Simulation summary

Within r2SCAN on PBEsol geometries, randomly placed Ar atoms on Mo sites in Mo (Im-3m) (3.0 per 100 lattice sites) is found to have a density of states at the Fermi level of 0.56 states/(eV atom).

Y/h-BN free-standing monolayer with a pentagon-heptagon grain boundary, tilt angle 21.8°, homoelemental N-N bonds (one Y atom) was studied in r2SCAN+rVV10 (remark: this method missed its lab check; the highest hop lies on one face, not in the crossing), where its energy at the penetration transition state, referenced to the free atom equals -0.36 eV, its transition-state energy of through-layer migration, bulk yttrium as reference equals 3.98 eV and its energy at the top of the pass-through path measured from the adatom state on the pristine monolayer equals 0.26 eV.

Within HISS, an N dangling bond (backed by two Si) with S in place of the N near the interface of nitrided SiO2 on Si0.75Ge0.25(110) strained to Si (0.2 Å from interface 2 on the Si0.75Ge0.25 side) (remark: one site in one model; shallow levels aren't counted) is found to have a stable charge state across the Si0.75Ge0.25 band gap of 0.00 e.

interstitial O atom in the vicinity of the a-HfO2/a-SiO2 interface (distance to interface 1 = 5.3 Å, in a-HfO2, CN(O) = 2 at q = +2, CN(Hf) = 3 at q = -2) was studied in HISS (remark: one site in one model; the defect moves or rebonds away from this site; not converged with the cell's size; the same calculation in HSE06 missed its lab check), where its defect effective U parameter centered on charge state +1 equals -0.56 eV, its defect effective U parameter centered on charge state 0 equals 1.54 eV and its defect effective U parameter centered on charge state -1 equals -1.23 eV.

Within RPBE on rescaled r2SCAN geometries, trigonal Cu2Al3 (P-3m1, trigonal) (remark: not checked against measurements) is found to have an area-normalized bulk ballistic conductance G_bal/A along [10-10] at room temperature of 0.618 ×10¹⁵ S/m².

The recoil ejection of H from the surface of Si(100)-(2×1), with one H on each dimer atom, then modified (added HCl: 5.1 per nm²) (kick along the outward normal to the H atom, which has 1 H-Si bond to the surface and lies 1.55 Å below the highest atom, 1.18 nm² cell at 0 K) was studied in r2SCAN molecular dynamics (remark: not checked against measurements), where its estimated asymptotic outward kinetic energy of H for an initial recoil energy of 4.123 eV equals 0.02 eV, its estimated asymptotic outward kinetic energy of H for an initial recoil energy of 4.35 eV equals 0.15 eV and its estimated asymptotic outward kinetic energy of H for an initial recoil energy of 5.628 eV equals 1.55 eV.

Within LAK on r2SCAN geometries, an In atom (with a share of the trapped electrons; neighbours O at 2.11, 2.13 and 2.18 Å; nearest metal Ga at 2.75 Å; 1.49 Å from the defect) at an O vacancy (charge 0; the missing O was bonded to 1 In and 2 Ga; nearest metals In at 1.5 Å, Ga at 1.8 Å, Ga at 2.5 Å, Ga at 3.0 Å and Ga at 3.6 Å) in non-crystalline In-Ga oxide of metal composition In:Ga = 1:1 (remark: such values missed their lab check, which had only other elements; a learned potential made the glass) is found to have a ¹¹⁵In quadrupole coupling C_Q (eQV_zz/h) of 153 MHz and an asymmetry parameter of the nuclear quadrupole interaction of 0.76.

Within r2SCAN on HSE06 geometries, a H–vacancy defect pair (H_i–V_Ge) in diamond-cubic Ge (at the measured lattice, charge 0, spin 1/2, about Cs symmetry, nucleus: Ge with 4 Ge at 2.45 Å, 4.14 Å from the atom with the most spin) (remark: probably depends on the cell's size; sensitive to the k-mesh) is found to have a net unpaired spin inside the atomic Voronoi polyhedron of 0.032 electrons.

a regular Al-O bond near the interface of Al2O3-covered InAs(001) (In-terminated) (2.4 Å into the amorphous Al2O3 from interface 1, the upper cation-terminated (001) face of InAs against Al2O3, total charge 0, reaction: among the atoms of Al-O + H2, a step that breaks O-Al, O-Al, Al-O, Al-O, Al-O, Al-O and H-H and forms In-H, Al-O, Al-O, O-Al and O-H) was studied in RPBE (remark: one path at one site in one model; a more direct path may be much lower; HSE06 and r2SCAN have different tops; not checked against measurements), where its ΔETS vs. neutral site + H2(g) equals 1.80 eV.

Within HSE06, a vacancy–Ga defect pair (V_O–Ga_Al) in θ-Al2O3 (charge +1, spin 1/2, on the Al site with 4 O at a mean 1.77 Å and the O site with 3 Al at a mean 1.83 Å, about Cs symmetry, nucleus: O with 3 Al at 1.77 to 1.89 Å, 3.39 Å from the atom with the most spin, mean of 2 alike) (remark: this charge is never the stable one) is found to have a p-projected spin magnetization within the atom's PAW sphere of 0.008 electrons.

Within PBEsol on HSE06 geometries, Mg on C's site next to O on C's site in C (Fd-3m) (charge -1, spin 1/2, about Cs symmetry, nucleus: Mg with 1 O at 1.75 Å and 10 C at 1.84 to 2.56 Å, part of the defect, 2.55 Å from the atom with the most spin) (remark: the isotropic part lacks core polarization) is found to have an isotropic HFCC of magnesium-25 of 0.47 MHz and a b(²⁵Mg) = (A∥ − a)/2 of -0.38 MHz.

Within r2SCAN+rVV10//rev-vdW-DF2, the reaction TiF4* → TiF3* + F* on Al-terminated γ-TiAl(110) precovered with 8.8 CH3 per nm² (1.37 nm² surface supercell) (remark: the same calculation in rev-vdW-DF2 missed its lab check on clean surfaces' barriers; the surface itself rearranges; the layer rearranges into a higher form than its reference, and a lower one may exist; the layer has a lower arrangement that the search missed; the barrier may be too high, as the path starts above the reactants' lowest state; the search may have missed a lower arrangement of the layer; may include a further rebuilding of the surface; the layer is metastable; the slab's lower magnetic state isn't used) is found to have an activation barrier relative to the adsorbed reactant of 1.33 eV.